formula & symmetry & system & method & remark & result \\
\hline
β-silicon nitride & - & O replacing N (O$_{N}$), charge -2, spin 1/2, on the N site with 3 Si at a mean 1.74 Å, about C1 symmetry, nucleus: Si with 3 N at 1.80 to 1.84 Å, 2.72 Å from the atom with the most spin & HSE & this charge is never the stable one & net spin on the atom (in its Voronoi cell) 0.171 electrons; net s spin on the atom (in its PAW sphere) -0.013 electrons; net p spin on the atom (in its PAW sphere) 0.027 electrons; net d spin on the atom (in its PAW sphere) 0.031 electrons \\
gaseous Mn(CO)2 & - & name: dicarbonylmanganese & CCSD(T)//ωB97X-D3(BJ) & not checked against measurements; a ground state's spin is unsure; spin-contaminated & anion vertical detachment energy 0.66 eV \\
interstitial Al inside the layer in free-standing monolayer 2H-WSe2 & - & - & rev-vdW-DF2 & - & most stable charge with Fermi level in mid gap 0.00 e \\
interfacial P in the Rh(111)/Al$_2$O$_3$(0001) coincidence interface (alpha polymorph of Al$_2$O$_3$, Al-terminated) & - & most stable interstitial site, 0.75 nm² per solute atom, 3:1 coincidence of surface unit cells, 30° in-plane rotation, strain in Al$_2$O$_3$ of -2.2% and -2.2% & r²SCAN & not checked against measurements; an idealized interface, with no sites tried inside the Al2O3; the cell's two interfaces act on each other across the thin layer; the host has moments that may be an artifact & segregation energy from a substitutional site in bulk Rh (negative if bound) 0.94 eV \\
gaseous Al(SH) & - & name: (sulfanyl)aluminium & ωB97M-V//ωB97X-D3(BJ) & - & Al 3s share of the orbital emptied by vertical ionization 46 %; S 3p share of the orbital emptied by vertical ionization 34 %; Al 3p share of the orbital emptied by vertical ionization 15 %; share of the orbital emptied by vertical ionization that lies outside the free atoms' occupied shells 4 %; root-mean-square radius of the orbital emptied by vertical ionization 2.0 Å \\
polar orthorhombic (Pca21) HfO2 with Al on 3.12% of the cation sites and Nb on 3.12% of the cation sites & - & stress-free, one quasi-random Hf30AlNbO64 cell, lowest unconstrained path found for polarization reversal in 32 formula units & HSE06 on r2SCAN+rVV10 geometries & not checked against measurements & switching barrier 52.1 meV per formula unit \\
4-atom Ti cluster on bare TiN(111), ending in Ti & - & minimum-energy configuration found, non-reacted with the surface & RPBE & the same calculation in r2SCAN+rVV10 missed its lab check; the program warned about an electronic state; the slab's magnetism may be an artefact & binding energy per atom against isolated adatoms (positive if bound) 0.33 eV; energy to detach one atom as an isolated adatom 0.53 eV \\
InGaZnO$_4$ (amorphous) & - & O atom (bonded to 3 Ga; 3.56 Å from the defect) at interstitial H (charge -1; as H on metal; nearest metals Zn at 1.6 Å, Zn at 1.7 Å, Ga at 2.5 Å, Ga at 2.8 Å and In at 3.5 Å) & r²SCAN & not checked against measurements; a learned potential made the glass; usually not the lowest form at this charge; includes a lasting rearrangement of the glass; without the cell's charged background, about 0.2 eV higher per unit of positive charge; with the core hole its sign may differ & initial-state O 1s binding-energy shift (relative to its element's mean in the defect-free film) 0.09 eV; initial-state O 1s binding-energy shift (relative to the same atom without the defect) 0.00 eV \\
gas-phase reaction AlH2F → AlH + HF & - & - & ωB97M-V//PBE0-D3(BJ) & this method missed its lab check on main-group barriers & activation enthalpy at 298 K (one step) 327.0 kJ/mol \\
gas-phase DI channel e⁻ + PdCl$_2$ → 2e⁻ + PdCl⁺ + Cl & - & - & B2GP-PLYP-D3(BJ)//ωB97X-D3(BJ) & not checked against measurements & thermochemical threshold energy at 0 K 11.96 eV \\
monoclinic zirconia & P2$_1$/c, No. 14 & Rh replacing Zr (Rh$_{Zr}$), μ$_{tot}$(q = -4) = 1 μB, μ$_{tot}$(q = -5) = 0 μB, q = -5 in a metastable atomic configuration & HSE & one charge is never the lowest (negative U); it has rearranged away from the named sites; a lower electronic state was found; such values missed their lab check & relaxation energy (charge -4, from the geometry of charge -5) 1.36 eV; relaxation energy (charge -5, from the geometry of charge -4) 1.74 eV \\
Ag-doped stepped Mo(321) (one dopant atom on the Mo site 0.7 Å below the surface) & - & - & r2SCAN+rVV10 on rescaled rev-vdW-DF2 geometries & the same calculation in rev-vdW-DF2 missed its lab check on pure metals & substitution energy (Ag taken from solid Ag, Mo returned to solid Mo) 0.56 eV; segregation energy (from the like site 4.0 Å deep, negative if this site is favored) -1.42 eV \\
Nb & Im-3m & Si migration by the vacancy mechanism, on Nb's site, paired with a vacancy of Nb & RPBE on r2SCAN geometries & not checked against measurements & migration barrier (in all three dimensions) 0.83 eV; top of the highest hop in which the guest moves (above the lowest guest-vacancy pair) 0.83 eV; solute-vacancy binding energy (positive if they attract) 0.44 eV \\
second transition state in the aqueous cleavage of the Al-N bond of [Al(OH)3-NH2]⁻ (a cluster model of AlN in an alkali) by HCl & - & 3 further explicit waters, etchant at 1 mol/L, its parts already together, a path on which the metal first binds the new group; at this point: Al-N breaks & ωB97M-V/SMD//B3LYP-D4 & - & Al-N Wiberg bond order (bond to the leaving group) 0.15; intrinsic atomic orbital charge on the central Al 1.33 e; intrinsic atomic orbital charge on the leaving N -0.83 e \\
an isolated pair of neutral Sr and Ag atoms & - & lowest electronic state found, spin-unrestricted & scalar-relativistic r2SCAN & - & expectation value of S² (0.3 Å apart) 3.75; expectation value of S² (0.35 Å apart) 0.77; expectation value of S² (0.4 Å apart) 1.23; expectation value of S² (0.45 Å apart) 3.78; expectation value of S² (0.5 Å apart) 0.76; expectation value of S² (0.6 Å apart) 3.76 \\
an In dangling bond (backed by two P and one O) near the interface of Al2O3 on In-terminated InP(001) & - & 0.3 Å into the InP from interface 2, the lower cation-terminated (001) face of InP against Al2O3 & TASK & one site in one model; the defect moves or rebonds away from this site; the same calculation in HSE06 failed its lab check on Si and SiC & transition level above valence band of InP (+1/-1) 1.46 eV \\